First-principles data

amorphous In-Zn oxide (In:Zn = 1:2), O atom (bonded to 2 In and 2 Zn; 3.72 Å from the defect) at an O vacancy holding one H (charge -1; as H on metal; the missing O was bonded to 4 Zn; nearest metals Zn at 1.6 Å, Zn at 1.6 Å, Zn at 1.8 Å, Zn at 2.1 Å and Zn at 3.3 Å) | HSE06 on r2SCAN geometries (remark: such values missed their lab check; a learned potential made the glass; it may ionize in a larger cell; metals trap two of the electrons, and in HSE06 such forms are almost never as stable as charge +1) | quadrupole coupling C_Q of ¹⁷O -1.46 MHz
amorphous mixed oxide of indium, gallium and zinc in the atomic proportions 3:2:1, O atom (bonded to 3 In at 2.00 to 2.14 Å), defect-free, melt-quenched sample 6 | DFT-r2SCAN (remark: such values missed their lab check; a learned potential made the glass) | quadrupole coupling C_Q of ¹⁷O 3.53 MHz | field-gradient asymmetry η 0.66
amorphous Ga-Zn-O with Ga:Zn = 1:2, O atom (bonded to 1 Ga and 3 Zn at 1.85 to 2.32 Å), defect-free, melt-quenched sample 3 | HSE06 on r2SCAN geometries (remark: such values missed their lab check; a learned potential made the glass) | quadrupole coupling C_Q of ¹⁷O -3.59 MHz
amorphous mixed oxide of indium, gallium and zinc in the atomic proportions 1:1:2, O atom (bonded to 1 In, 1 Ga and 2 Zn; 2.87 Å from the defect) at an O vacancy (charge 0; the missing O was bonded to 2 In and 2 Zn; nearest metals Zn at 1.6 Å, In at 1.9 Å, In at 2.4 Å, Zn at 2.6 Å and Ga at 3.3 Å) | LAK on r2SCAN geometries (remark: such values missed their lab check; a learned potential made the glass) | quadrupole coupling C_Q of ¹⁷O -1.70 MHz
amorphous Ga-Zn-O with Ga:Zn = 1:1, O atom (bonded to 2 Ga and 1 Zn; 3.15 Å from the defect) at interstitial H (charge -1; as a hydroxyl; nearest metals Ga at 2.5 Å, Zn at 2.6 Å, Zn at 2.8 Å, Zn at 2.8 Å and Ga at 3.1 Å) | HSE06 on r2SCAN geometries (remark: such values missed their lab check; a learned potential made the glass; metals trap two of the electrons; includes a lasting rearrangement of the glass) | quadrupole coupling C_Q of ¹⁷O 5.86 MHz
amorphous mixed oxide of indium, gallium and zinc in the atomic proportions 5:1:3, O atom (of a hydroxyl; neighbours Zn at 2.05 Å (which has 5 O), In at 2.15 Å (5 O), In at 2.21 Å (5 O); H at 0.995 Å; 0.99 Å from the defect) at interstitial H (charge -1; as a hydroxyl; nearest metals In at 2.5 Å, In at 2.5 Å, Zn at 2.5 Å, In at 2.6 Å and In at 2.7 Å) | LAK on r2SCAN geometries (remark: such values missed their lab check; a learned potential made the glass; it may ionize in a larger cell; metals trap two of the electrons, and in HSE06 such forms are almost never as stable as charge +1; includes a lasting rearrangement of the glass) | quadrupole coupling C_Q of ¹⁷O -5.44 MHz | field-gradient asymmetry η 0.40
amorphous mixed oxide of indium, gallium and zinc in the atomic proportions 3:1:1, O atom (bonded to 2 In and 2 Ga at 1.99 to 2.32 Å), defect-free, melt-quenched sample 8 | DFT-r2SCAN (remark: such values missed their lab check; a learned potential made the glass) | quadrupole coupling C_Q of ¹⁷O -2.41 MHz | field-gradient asymmetry η 0.18
amorphous In-Ga oxide (In:Ga = 3:1), O atom (bonded to 3 In; 3.95 Å from the defect) at interstitial H (charge -1; as a hydroxyl; nearest metals In at 2.4 Å, In at 2.6 Å, In at 2.8 Å, In at 2.8 Å and In at 3.5 Å) | LAK on r2SCAN geometries (remark: such values missed their lab check; a learned potential made the glass; it may ionize in a larger cell; metals trap two of the electrons, and in HSE06 such forms are almost never as stable as charge +1; includes a lasting rearrangement of the glass) | quadrupole coupling C_Q of ¹⁷O 3.64 MHz
amorphous In-Ga-O with In:Ga = 2:1, O atom (bonded to 2 In and 1 Ga; 3.64 Å from the defect) at interstitial H (charge +1; as a hydroxyl; nearest metals Ga at 2.3 Å, In at 2.4 Å, Ga at 2.6 Å, In at 3.0 Å and In at 3.4 Å) | LAK on r2SCAN geometries (remark: such values missed their lab check; a learned potential made the glass) | quadrupole coupling C_Q of ¹⁷O 4.99 MHz
amorphous mixed oxide of indium, gallium and zinc in the atomic proportions 10:1:1, O atom (bonded to 4 In at 2.11 to 2.25 Å), defect-free, melt-quenched sample 7 | DFT-r2SCAN (remark: such values missed their lab check; a learned potential made the glass) | quadrupole coupling C_Q of ¹⁷O 2.73 MHz | field-gradient asymmetry η 0.73
amorphous mixed oxide of indium, gallium and zinc in the atomic proportions 1:4:1, O atom (bonded to 3 Ga; 2.86 Å from the defect) at an O vacancy holding one H (charge -1; as H on metal; the missing O was bonded to 1 In and 2 Ga; nearest metals Ga at 1.8 Å, Ga at 2.0 Å, In at 2.5 Å, Zn at 3.3 Å and Ga at 3.4 Å) | LAK on r2SCAN geometries (remark: such values missed their lab check; a learned potential made the glass; it may ionize in a larger cell; metals trap two of the electrons, and in HSE06 such forms are almost never as stable as charge +1) | quadrupole coupling C_Q of ¹⁷O 5.12 MHz
amorphous In-Zn-O with In:Zn = 2:1, O atom (bonded to 1 In and 3 Zn; 2.82 Å from the defect) at interstitial H (charge -1; as H on metal; nearest metals In at 1.8 Å, In at 2.0 Å, Zn at 2.9 Å, Zn at 3.1 Å and In at 3.4 Å) | HSE06 on r2SCAN geometries (remark: such values missed their lab check; a learned potential made the glass; usually not the lowest form at this charge) | quadrupole coupling C_Q of ¹⁷O 1.83 MHz
amorphous mixed oxide of indium, gallium and zinc in the atomic proportions 2:1:1, O atom (bonded to 2 In and 2 Zn; to 2 In, 1 Ga and 1 Zn without the defect; 2.41 Å from the defect) at interstitial H (charge +1; as a hydroxyl; nearest metals Zn at 2.5 Å, In at 2.6 Å, Zn at 2.7 Å, Ga at 2.9 Å and Zn at 2.9 Å) | DFT-r2SCAN (remark: such values missed their lab check; a learned potential made the glass; includes a lasting rearrangement of the glass) | quadrupole coupling C_Q of ¹⁷O -0.60 MHz | field-gradient asymmetry η 0.61
amorphous In-Zn-O with In:Zn = 5:1, O atom (bonded to 3 In; 2.69 Å from the defect) at two interstitial H from a split H2 (charge 0; as one H on metal and a hydroxyl; the metals nearest to either H are In at 1.8 Å, Zn at 2.3 Å, In at 2.6 Å, In at 2.8 Å and In at 3.2 Å) | LAK on r2SCAN geometries (remark: such values missed their lab check; a learned potential made the glass) | quadrupole coupling C_Q of ¹⁷O 2.62 MHz
amorphous In-Ga-O with In:Ga = 1:5, O atom (bonded to 1 In and 2 Ga; 2.92 Å from the defect) at an O vacancy holding one H (charge -1; as H on metal; the missing O was bonded to 4 Ga; nearest metals Ga at 1.4 Å, Ga at 1.8 Å, Ga at 2.3 Å, Ga at 2.5 Å and Ga at 3.3 Å) | DFT-r2SCAN (remark: such values missed their lab check; a learned potential made the glass; it may ionize in a larger cell; metals trap two of the electrons, and in HSE06 such forms are almost never as stable as charge +1) | quadrupole coupling C_Q of ¹⁷O 5.80 MHz | field-gradient asymmetry η 0.50
glassy Ga2O3, O atom (bonded to 3 Ga; 3.94 Å from the defect) at interstitial H (charge -1; as H on metal; nearest metals Ga at 1.6 Å, Ga at 1.8 Å, Ga at 2.8 Å, Ga at 2.9 Å and Ga at 3.0 Å) | LAK on r2SCAN geometries (remark: such values missed their lab check; a learned potential made the glass; usually not the lowest form at this charge) | quadrupole coupling C_Q of ¹⁷O 6.07 MHz